DFT results

Task: estimate the RPBE result for Ni-substituting Al at the [001] symmetric tilt Σ5 (310) grain boundary in CsCl-type NiAl (areal concentration: one antisite defect in every 0.78 nm²) (remark: not checked against measurements).
Answer: Rice-Wang change in the work of separation per antisite atom (negative if embrittling) (antisite atom at its most stable site on either fracture surface) -0.95 eV

Task: estimate the GGA-PBEsol result for Si substituting for Co at the coincidence interface of Si-terminated CoSi2(111) with N-terminated wurtzite AlN(000-1) (interface area per antisite atom 1.10 nm², commensurate at 9:13 surface cells, 13.9° twist, AlN strains 0.7% / 0.7%) (remark: the same calculation in r2SCAN missed its lab check; an idealized interface, with no sites tried inside the AlN; the conductor would break within itself first).
Answer: Rice-Wang change in the work of separation per antisite atom (negative if embrittling) (antisite atom on the CoSi2 fracture surface) -0.78 eV

Task: estimate the RPBE result for Co on the Si site at the coincidence interface between B20 CoSi(001) and Ti-terminated TiN(111) (interface area per antisite atom 1.15 nm², commensurate at 6:15 surface cells, 0° twist, TiN strains 1.5% / -2.4%) (remark: the same calculation in r2SCAN missed its lab check; an idealized interface, with no sites tried inside the TiN; the interface was relaxed in a higher electronic state; the conductor would break within itself first).
Answer: Rice-Wang change in the work of separation per antisite atom (negative if embrittling) (antisite atom on the CoSi fracture surface) 0.45 eV

Q: What does RPBE give for Ni substituting for Si at the coincidence interface of Si-terminated NiSi2(111) with Ti-terminated TiN(111) (interface area per antisite atom 0.88 nm², commensurate at 7:12 surface cells, 10.9° twist, TiN strains -2.8% / -2.8%) (remark: the same calculation in r2SCAN missed its lab check; an idealized interface, with no sites tried inside the TiN; the conductor would break within itself first)?
A: The Rice-Wang change in the work of separation per antisite atom (negative if embrittling) (antisite atom on the NiSi2 fracture surface) is 0.02 eV.

Q: What does RPBE give for Mo substituting for Si at the coincidence interface of tetragonal MoSi2(110) with Ru(0001) (1 antisite per 1.24 nm², 7:19 surface-cell coincidence, twist 4.2°, Ru strain 1.6% and 1.3%) (remark: the same calculation in r2SCAN missed its lab check; an idealized interface, with no sites tried inside the Ru; the conductor would break within itself first)?
A: The Rice-Wang change in the work of separation per antisite atom (negative if embrittling) (antisite atom on the MoSi2 fracture surface) is -0.24 eV.

Task: estimate the r²SCAN result for Sc-for-Al substitution at the CSL interface of Al₃Sc(111) and N-terminated TiN(111) (interface area per antisite atom 0.87 nm², commensurate at 1:4 surface cells, 0° twist, TiN strains -3.4% / -3.4%) (remark: this method missed its lab check; an idealized interface, with no sites tried inside the TiN; the conductor would break within itself first).
Answer: Rice-Wang change in the work of separation per antisite atom (negative if embrittling) (antisite atom on the TiN fracture surface) -3.27 eV and change in the work of separation per area (antisite atom on the TiN fracture surface) -0.60 J/m²

Task: estimate the RPBE result for Ni substituting for Si at the coincidence interface of Pnma NiSi(010) with Ta-terminated WC-type TaN(0001) (one antisite atom per 1.42 nm², matched at 5:19 surface cells, rotated by 7.4°, TaN strained by 3.5% and -3%) (remark: the same calculation in r2SCAN missed its lab check; an idealized interface, with no sites tried inside the TaN; the conductor would break within itself first).
Answer: Rice-Wang change in the work of separation per antisite atom (negative if embrittling) (antisite atom on the NiSi fracture surface) 0.00 eV

Q: What does GGA-PBEsol give for Si substituting for Co at the coincidence interface of B20 CoSi(001) with bcc Ta(110) (one antisite atom per 1.15 nm², matched at 6:15 surface cells, rotated by 1°, Ta strained by 2.7% and -3.2%) (remark: the same calculation in r2SCAN missed its lab check; an idealized interface, with no sites tried inside the Ta; the interface was relaxed in a higher electronic state; the conductor would break within itself first)?
A: The Rice-Wang change in the work of separation per antisite atom (negative if embrittling) (antisite atom on the CoSi fracture surface) is -0.39 eV.

Q: What does GGA-PBEsol give for Co substituting for Si at the coincidence interface of B20 CoSi(001) with Ta-terminated WC-type TaN(0001) (interface area per antisite atom 1.54 nm², commensurate at 8:21 surface cells, 0° twist, TaN strains -0.5% / -1.5%) (remark: the same calculation in r2SCAN missed its lab check; an idealized interface, with no sites tried inside the TaN; the interface was relaxed in a higher electronic state; the conductor would break within itself first)?
A: The Rice-Wang change in the work of separation per antisite atom (negative if embrittling) (antisite atom on the CoSi fracture surface) is 0.89 eV.

Task: estimate the RPBE result for W substitution for Si at the (114)[11̄0] symmetric tilt GB in C11b-type WSi₂ (areal concentration: one antisite defect in every 0.82 nm²) (remark: not checked against measurements; the fracture surfaces are metastable).
Answer: Rice-Wang change in the work of separation per antisite atom (negative if embrittling) (antisite atom left where the cleavage finds it) 0.86 eV

Q: What does GGA-PBEsol give for Sc substituting for Al at the coincidence interface of Al3Sc(111) with Si-terminated 3C-SiC(111) (interface area per antisite atom 1.16 nm², commensurate at 4:13 surface cells, 13.9° twist, SiC strains 4.1% / 4.1%) (remark: the same calculation in r2SCAN missed its lab check; an idealized interface, with no sites tried inside the SiC; the conductor would break within itself first; includes a transfer of charge that parted faces wouldn't have)?
A: The Rice-Wang change in the work of separation per antisite atom (negative if embrittling) (antisite atom on the SiC fracture surface) is 0.63 eV.

Task: estimate the GGA-PBEsol result for Al substituting for Ir at the metastable form of the coincidence interface of IrAl(110) with O-terminated α-quartz SiO2(0001) (interface area per antisite atom 1.27 nm², commensurate at 10:6 surface cells, 0° twist, SiO₂ strains 1.4% / -0.6%) (remark: the same calculation in r2SCAN missed its lab check; an idealized interface, with no sites tried inside the SiO2; the partner has distorted; the clean interface may be only metastable; the conductor would break within itself first; the fracture surfaces are metastable; the bare oxygen-rich face may have a lower form).
Answer: Rice-Wang change in the work of separation per antisite atom (negative if embrittling) (antisite atom on the IrAl fracture surface) 0.86 eV

Task: estimate the r²SCAN result for substitutional Si on W sites at the WSi₂(110)/TiN(111) interface (tetragonal WSi₂, Ti-terminated TiN) (interface area per antisite atom 0.71 nm², commensurate at 4:9 surface cells, 0.2° twist, TiN strains 1.2% / 0.4%) (remark: this method missed its lab check; an idealized interface, with no sites tried inside the TiN; the conductor would break within itself first).
Answer: Rice-Wang change in the work of separation per antisite atom (negative if embrittling) (antisite atom on the TiN fracture surface) -0.63 eV and change in the work of separation per area (antisite atom on the TiN fracture surface) -0.14 J/m²

Task: estimate the GGA-PBEsol result for Cu-for-Al substitution at the metastable Σ5 (310)[001] STGB of θ-CuAl₂ (areal concentration: one antisite defect in every 0.91 nm²) (remark: not checked against measurements).
Answer: Rice-Wang change in the work of separation per antisite atom (negative if embrittling) (antisite atom at its most stable site on either fracture surface) 0.40 eV

Task: estimate the RPBE+D4 result for Ni substituting for Al at the coincidence interface of NiAl(110) with two sheets of graphene (one antisite atom per 1.04 nm², matched at 9:20 surface cells, rotated by 30°, graphene strained by 0.8% and -1.2%) (remark: the same calculation in r2SCAN missed its lab check; an idealized interface, with no sites tried inside the graphene).
Answer: Rice-Wang change in the work of separation per antisite atom (negative if embrittling) (antisite atom on the NiAl fracture surface) -0.03 eV

Task: estimate the r²SCAN result for Si substituting for Co at the coincidence interface of B20 CoSi(001) with Ru(0001) (1 antisite per 0.96 nm², 5:15 surface-cell coincidence, twist 11.6°, Ru strain 2.5% and -1.4%) (remark: this method missed its lab check; an idealized interface, with no sites tried inside the Ru; the host has moments that may be an artifact; the interface was relaxed in a higher electronic state; the conductor would break within itself first).
Answer: Rice-Wang change in the work of separation per antisite atom (negative if embrittling) (antisite atom on the Ru fracture surface) -0.56 eV and change in the work of separation per area (antisite atom on the Ru fracture surface) -0.09 J/m²

Q: What does RPBE give for Al-site Sc at the commensurate Al₃Sc(111)/TaN(0001) heterointerface, with TaN in the WC structure type and N-terminated (interface area per antisite atom 0.87 nm², commensurate at 1:4 surface cells, 0° twist, TaN strains -1.6% / -1.6%) (remark: the same calculation in r2SCAN missed its lab check; an idealized interface, with no sites tried inside the TaN; the conductor would break within itself first; the fracture surfaces are metastable)?
A: The Rice-Wang change in the work of separation per antisite atom (negative if embrittling) (antisite atom on the Al3Sc fracture surface) is 1.16 eV.

Q: What does GGA-PBEsol give for Ni substituting for Si at the (111) twin boundary in MnP-type NiSi (one antisite atom per 1.14 nm²) (remark: not checked against measurements; a lower, rearranged form isn't counted; the cut leaves faces that lie above the crystal's plain ones)?
A: The Rice-Wang change in the work of separation per antisite atom (negative if embrittling) (antisite atom left where the cleavage finds it) is 0.62 eV.

Task: estimate the RPBE result for Rh-substituting Al at the [001] symmetric tilt Σ5 (310) grain boundary in CsCl-type RhAl (areal concentration: one antisite defect in every 0.84 nm²) (remark: not checked against measurements).
Answer: Rice-Wang change in the work of separation per antisite atom (negative if embrittling) (antisite atom at its most stable site on either fracture surface) -1.56 eV

Q: What does r²SCAN give for Si substituted on the Co site in the B20 CoSi(001)/O-terminated low-quartz SiO₂(0001) coincidence interface (interface area per antisite atom 1.54 nm², commensurate at 8:7 surface cells, 0° twist, SiO₂ strains 2.9% / 1.8%) (remark: this method missed its lab check; an idealized interface, with no sites tried inside the SiO2; the partner has distorted; the host has moments that may be an artifact; the interface was relaxed in a higher electronic state; the conductor would break within itself first; the fracture surfaces are metastable; the bare oxygen-rich face may have a lower form)?
A: The Rice-Wang change in the work of separation per antisite atom (negative if embrittling) (antisite atom on the CoSi fracture surface) is -0.29 eV and the change in the work of separation per area (antisite atom on the CoSi fracture surface) is -0.03 J/m².

Task: estimate the GGA-PBEsol result for Ru-site Al at the commensurate RuAl(110)/TiN(111) heterointerface, N-terminated on the TiN side (interface area per antisite atom 1.64 nm², commensurate at 13:21 surface cells, 11.3° twist, TiN strains 1.7% / -1.2%) (remark: the same calculation in r2SCAN missed its lab check; an idealized interface, with no sites tried inside the TiN).
Answer: Rice-Wang change in the work of separation per antisite atom (negative if embrittling) (antisite atom on the TiN fracture surface) -0.49 eV

Task: estimate the RPBE+D4 result for Si substituting for Co at the coincidence interface of Si-terminated CoSi2(111) with two sheets of graphene (area per antisite: 1.10 nm², matched surface cells: 3:7, rotation: 10.9°, graphene strain: 0.1% and 0.1%) (remark: the same calculation in r2SCAN missed its lab check; an idealized interface, with no sites tried inside the graphene).
Answer: Rice-Wang change in the work of separation per antisite atom (negative if embrittling) (antisite atom on the CoSi2 fracture surface) 0.06 eV

Task: estimate the GGA-PBEsol result for Ru substituting for Al at the Σ5 (210)[001] symmetric tilt grain boundary in CsCl-type RuAl (one antisite atom per 1.19 nm²) (remark: not checked against measurements).
Answer: Rice-Wang change in the work of separation per antisite atom (negative if embrittling) (antisite atom at its most stable site on either fracture surface) 0.81 eV

Q: What does r2SCAN+rVV10 give for Mo substituting for Si at the coincidence interface of tetragonal MoSi2(110) with two sheets of graphene (area per antisite: 0.71 nm², matched surface cells: 4:13, rotation: 13.9°, graphene strain: 2.1% and 1.8%) (remark: the same calculation in r2SCAN missed its lab check; an idealized interface, with no sites tried inside the graphene; may not be fully relaxed)?
A: The Rice-Wang change in the work of separation per antisite atom (negative if embrittling) (antisite atom on the MoSi2 fracture surface) is 0.12 eV and the change in the work of separation per area (antisite atom on the MoSi2 fracture surface) is 0.03 J/m².